- Rh(CH2CHCH2)(CO)2 + GeH4 → RhH(CO)2 + GeH3CH2CHCH2 ligand-exchange transition state in the gas phase, singlet path, step 2 of 2: ωB97X-D3(BJ) length of the Rh–C bond that is cleaved in the reaction 2.21 Å, Mayer bond order (MBO) of the Rh–C bond cleaved during the reaction 1.09, length of the Ge–H bond that is cleaved in the reaction 3.07 Å, Mayer bond order (MBO) of the Ge–H bond cleaved during the reaction 0.00, Rh–H separation for the bond created by the reaction 1.59 Å, Rh-H MBO (bond formed on reaction) 0.80
- the reactant complex of the gas-phase protolysis Rh(CH2CHCH2)(CO)2 + PH3 → Rh(PH2)(CO)2 + CH3CHCH2, singlet: ωB97X-D3(BJ) length of the Rh–C bond that is cleaved in the reaction 2.12 Å, Mayer bond order (MBO) of the Rh–C bond cleaved during the reaction 1.85, length of the H–P bond that is cleaved in the reaction 1.42 Å, Mayer bond order (MBO) of the H–P bond cleaved during the reaction 0.95, Rh–P separation for the bond created by the reaction 2.35 Å, Rh-P MBO (bond formed on reaction) 0.68